Rb2Na2CdBi2 [R-3m] by DFT-PBE -> net spin moment 0.00 μB/atom
Ga<sub>2</sub>Ni<sub>4</sub>FeMn [P4/mmm, No. 123] by DFT (r2SCAN) -> net spin moment 1.07 μB/atom